formula  symmetry  theory  hole mass (at 12° from the normal to the bc plane) [m_e]  hole mass (at 12° from c) [m_e]
C6O3N6  P21  r2SCAN+rVV10  4.2  6.6